- N interstitial inside the layer of free-standing monolayer 2H-MoSe2: dielectric-dependent range-separated hybrid r2SCAN (remark: the same atoms are lower as another defect; a charge is only barely stable; such values missed their lab check) trap level Et − Ev (0/-1) 2.30 eV, trap depth Ec − Et (0/-1) 0.14 eV, ε(0/-1) vs. vacuum -3.69 eV
- germanium-I, bismuth–phosphorus complex (Bi(Ge)–P(Ge)), net magnetization 0 μB (q = +2), 1 μB (q = +1): DFT (r2SCAN) (remark: one charge is never the lowest (negative U); the pair isn't bound at some charges; this method missed its lab check) trap level Et − Ev (+2/+1) 0.09 eV, trap depth Ec − Et (+2/+1) 0.35 eV
- 4H-carborundum (No. 186), phosphorus–vacancy complex (P(C)–V(C)), both defect sites at hexagonal (h) C positions, net magnetization 1 μB in charge state 0 and 0 μB in charge state -1: hybrid DFT (HSE06) (remark: one charge is never the lowest (negative U)) trap level Et − Ev (0/-1) 2.19 eV, trap depth Ec − Et (0/-1) 0.95 eV
- ordered AlSb0.125As0.875 (No. 216), nickel interstitial (Ni(i)), ordered alloy: r2SCAN with HSE06 band edges (remark: a lower state may be missing; less sure for a partly filled d or f shell) trap level Et − Ev (+1/0) 0.49 eV, trap depth Ec − Et (+1/0) 1.16 eV
- magnesia (No. 225), aluminum–nitrogen complex (Al(Mg)–N(O)), global-minimum configuration found for each charge state: DFT (r2SCAN) (remark: not checked against measurements) trap level Et − Ev (+1/0) 1.09 eV, pressure coefficient of the energy separation from the VBM up to the (+1/0) level -3 meV/GPa, linear pressure coefficient of E_CBM − ε(+1/0) 64 meV/GPa
- silicon carbodiimide nitride (No. 41), rhodium at the carbon position (Rh(C)): r2SCAN with HSE06 band edges (remark: less sure for a partly filled d or f shell; a charge may not be stable; an unsure finite-size correction; the carriers may be the host's own; the host's gap may be too narrow) trap level Et − Ev (-3/-4) 5.73 eV, trap depth Ec − Et (-3/-4) 0.04 eV
- bixbyite indium sesquioxide (No. 206), hafnium–oxygen complex (Hf(In)–O(i)), global-minimum configuration found for each charge state: DFT (r2SCAN) (remark: not checked against measurements) trap level Et − Ev (+1/-1) 1.26 eV, pressure coefficient of the energy separation from the VBM up to the (+1/-1) level -2 meV/GPa, linear pressure coefficient of E_CBM − ε(+1/-1) 35 meV/GPa
- CuAu-ordered Ga0.5Al0.5As, rhodium at the aluminum position (Rh(Al)), ordered alloy: hybrid DFT (HSE06) (remark: less sure for a partly filled d or f shell; a charge may not be stable) trap level Et − Ev (+2/+1) 0.14 eV, trap depth Ec − Et (+2/+1) 1.71 eV, trap level Et − Ev (-1/-2) 1.76 eV, trap depth Ec − Et (-1/-2) 0.09 eV
- hafnium dioxide (No. 29), native oxygen interstitial (O(i)), net magnetization 0 μB (q = 0), 1 μB (q = -1): hybrid DFT (HSE06) (remark: one charge is never the lowest (negative U)) trap level Et − Ev (0/-1) 2.90 eV, trap depth Ec − Et (0/-1) 3.19 eV
- ordered Hf0.5Zr0.5O2 (No. 7), silicon at the hafnium position (Si(Hf)), net magnetization 0 μB (q = 0), 1 μB (q = -1), metastable geometry for q = 0: hybrid DFT (HSE06) trap level Et − Ev (0/-1) 4.83 eV, trap depth Ec − Et (0/-1) 0.79 eV
- ordered Mg0.5Zn0.5Se (No. 115), antimony at the zinc position (Sb(Zn)), ordered alloy: hybrid DFT (HSE06) (remark: a charge may not be stable; the host's gap may be too narrow) trap level Et − Ev (+3/+2) 0.03 eV, trap depth Ec − Et (+3/+2) 2.92 eV
- cubic scandium(III) oxide (No. 206), rhenium at the scandium position (Re(Sc)), lattice site of multiplicity 8 and Wyckoff letter a, bonded to 6 O, bond lengths averaging 2.12 Å: DD-RSH-CAM (remark: spin-orbit coupling matters here, and is left out; less sure for a partly filled d or f shell; the host's gap may be too wide) trap level Et − Ev (+4/+3) 1.62 eV, trap depth Ec − Et (+4/+3) 5.66 eV, trap level Et − Ev (+3/+2) 2.19 eV, trap depth Ec − Et (+3/+2) 5.09 eV, trap level Et − Ev (+2/+1) 2.77 eV, trap depth Ec − Et (+2/+1) 4.51 eV
- low quartz (silicon dioxide), carbon–vacancy complex (C(Si)–V(O)), net magnetization 1 μB (q = +1), 0 μB (q = 0), metastable geometry for q = +1: HISS (remark: one charge is never the lowest (negative U); this method missed its lab check) trap level Et − Ev (+1/0) 3.86 eV, trap depth Ec − Et (+1/0) 5.11 eV
- rhombohedral LaAlO3 (R-3c), Hf on Al's site next to a vacancy of O, in its lowest form at each charge: DFT (r2SCAN) (remark: not checked against measurements) trap level Et − Ev (0/-1) 4.30 eV
- c-boron nitride, silicon interstitial (Si(i)): hybrid DFT (HSE06) (remark: a lower state may be missing; the guest may have taken a host atom's site; the host's gap may be too narrow; this method missed its lab check) trap level Et − Ev (+4/+2) 1.54 eV, trap depth Ec − Et (+4/+2) 4.25 eV, trap level Et − Ev (+2/+1) 2.52 eV, trap depth Ec − Et (+2/+1) 3.27 eV, trap level Et − Ev (+1/0) 3.14 eV, trap depth Ec − Et (+1/0) 2.65 eV
- carbon (No. 227), aluminum–hydrogen complex (Al(C)–H(i)), net magnetization 1 μB (q = -1), 0 μB (q = -2): HISS (remark: the pair isn't bound at some charges; this method missed its lab check) trap level Et − Ev (-1/-2) 5.42 eV, trap depth Ec − Et (-1/-2) 0.60 eV
- ordered GeSe0.25S0.75 (No. 2), silicon at the sulfur position (Si(S)), alloy with ordered site occupancy, 2i crystallographic site with 3 adjacent germanium atoms, 2.44 Å away on average: DD-RSH-CAM (remark: may be too deep) trap level Et − Ev (0/-2) 0.69 eV, trap depth Ec − Et (0/-2) 0.88 eV
- tungstic oxide (No. 14), nickel interstitial (Ni(i)): DD-RSH-CAM (remark: a lower state may be missing; less sure for a partly filled d or f shell; a charge may not be stable; this method missed its lab check) trap level Et − Ev (+4/+3) 0.87 eV, trap depth Ec − Et (+4/+3) 2.99 eV, trap level Et − Ev (+3/+2) 1.04 eV, trap depth Ec − Et (+3/+2) 2.82 eV
- wurtzite beryllia (No. 186), strontium at the beryllium position (Sr(Be)): DD-RSH-CAM (remark: the host's gap may be too wide) trap level Et − Ev (+2/+1) 1.42 eV, trap depth Ec − Et (+2/+1) 10.24 eV
- wurtzite gallium(III) nitride (No. 186), fluorine–hydrogen complex (F(N)–H(i)), net magnetization 0 μB (q = +3), 1 μB (q = +2): DFT (r2SCAN) (remark: one charge is never the lowest (negative U); the pair isn't bound at some charges; this method missed its lab check) trap level Et − Ev (+3/+2) 1.96 eV, trap depth Ec − Et (+3/+2) 0.40 eV
- beta-gallia (No. 12), beryllium–sulfur complex (Be(Ga)–S(O)), global-minimum configuration found for each charge state: DFT (r2SCAN) (remark: not checked against measurements) trap level Et − Ev (+1/-1) 1.17 eV, pressure coefficient of the energy separation from the VBM up to the (+1/-1) level 5 meV/GPa, linear pressure coefficient of E_CBM − ε(+1/-1) 40 meV/GPa
- α-aluminium oxide, rhenium at the aluminum position (Re(Al)), net magnetization 1 μB (q = +3), 2 μB (q = +2): HISS (remark: this method missed its lab check) trap level Et − Ev (+3/+2) 1.47 eV, trap depth Ec − Et (+3/+2) 7.97 eV
- zircon-type ZrSiO4, ruthenium at the zirconium position (Ru(Zr)): r2SCAN with HSE06 band edges (remark: less sure for a partly filled d or f shell; the host's gap may be too narrow) trap level Et − Ev (-1/-2) 4.85 eV, trap depth Ec − Et (-1/-2) 1.60 eV
- ordered Mg0.5Zn0.5O (No. 26), copper interstitial (Cu(i)), ordered alloy: hybrid DFT (HSE06) (remark: a lower state may be missing; less sure for a partly filled d or f shell; the host's gap may be too narrow; this method missed its lab check) trap level Et − Ev (+2/+1) 1.00 eV, trap depth Ec − Et (+2/+1) 2.87 eV